Simulation summary

## Hf2ZrS6 in C2/m, 2D sheet, 2-layer
DFT-LDA results
remark: doubtful
electron effective mass: 0.42 electron masses

## Pb5SSe2Te2 in R3m
r2SCAN meta-GGA results
remark: doubtful
electron effective mass: 0.15 electron masses

## Bi2Te3 in R-3m, 2D sheet, 2-layer
PBE+D3(BJ) results
electron effective mass: 0.08 electron masses

## SnGeSi6O16 in C2
RPBE results
electron effective mass: 1.18 electron masses

## Na6S5O in P31m
r2SCAN meta-GGA results
electron effective mass: 0.38 electron masses

## ordered SnSe1.25S0.75 in Cm, 2D sheet, 2-layer
DFT-LDA results
remark: doubtful
electron effective mass: 0.31 electron masses

## LaLu5Sc2O12 in Cm
mBJ results
remark: doubtful
electron effective mass: 8.24 electron masses

## zinc blende AlSb
PBE+D3(BJ) results
electron effective mass: 0.32 electron masses
expt.: electron mass 0.3 m_e (approximate)

## ordered Ga0.8Al0.2P in R3m
DFT-LDA results
electron effective mass: 0.38 electron masses

## AlGa7P2As6 in Cm
DFT (PBEsol) results
electron effective mass: 0.06 electron masses

## Zn2CdF2Br4 in I4/mmm
DFT (PBEsol) results
electron effective mass: 0.25 electron masses

## Sb4SeS3I4 in Pm
r2SCAN+rVV10 results
electron effective mass: 0.36 electron masses

## LaMnFeIr2As12 in P-1
DFT (PBEsol) results
remark: doubtful
electron effective mass: 0.40 electron masses

## GeSb2Se2Te2 in R3m, sheet, 1 layer
rev-vdW-DF2 results
electron effective mass: 0.10 electron masses

## wurtzite-derived Zn3MoN4
PBEsol+U results
remark: doubtful
electron effective mass: 1.58 electron masses

## ordered Ga0.75Al0.25P in Amm2
DFT (PBE) results
remark: doubtful
electron effective mass: 0.43 electron masses

## MoSeTe in P63mc
rev-vdW-DF2 results
electron effective mass: 0.54 electron masses

## ZnTlGaO4 in R3m
DFT (PBEsol) results
electron effective mass: 0.12 electron masses

## Sc2AlN3 in C2/m
DFT (PBE) results
electron effective mass: 0.33 electron masses

## YAlIn2N4 in Cmmm
DFT (PBE) results
electron effective mass: 0.10 electron masses

## Sc2AlGaN4 in Cm
DFT (PBE) results
electron effective mass: 0.41 electron masses

## Al2AsSb in Cm
revPBE results
electron effective mass: 0.33 electron masses

## Cd10SeSTe8 in Pm
PW91 results
electron effective mass: 0.06 electron masses

## MgGeTiSnO6 in R3
r2SCAN meta-GGA results
remark: doubtful
electron effective mass: 0.82 electron masses

## Hf3S5Se in Cm, 2D sheet, 2-layer
GLLB-SC results
remark: doubtful
electron effective mass: 0.46 electron masses

## AlNbN2Br2 in Pm
RPBE results
electron effective mass: 0.76 electron masses

## ordered CuI0.75Br0.25 in P-43m
PBEsol+U results
electron effective mass: 0.18 electron masses

## Hf3ZrSSe7 in Cm
PBE+D3(BJ) results
remark: doubtful: the gap is so narrow that the bands may be inverted
electron effective mass: 0.41 electron masses

## ZnSn3O4 in I4mm, sheet, 3 layers
r2SCAN+D3(BJ)-ATM results
electron effective mass: 1.00 electron masses

## SnPtS4 in C2/m, 2D sheet, 1L
DFT-LDA results
electron effective mass: 0.51 electron masses

## Cd6SeS5 in Cm
r2SCAN meta-GGA results
electron effective mass: 0.14 electron masses

## CrOCl in Pmmn, sheet, 2 layers
DFT (PBE) results
electron effective mass: 1.03 electron masses